{"compound": "hcp-Ru STGB (11-23)[1-100] with H solute", "system": "A = 0.83 nm² per solute", "method": "r²SCAN", "remark": "not checked against measurements; the host has moments that may be an artifact", "interstitial-solute surface segregation energy, bulk Ru reference, as-cleaved solute position (negative for favorable segregation) [eV]": -0.98}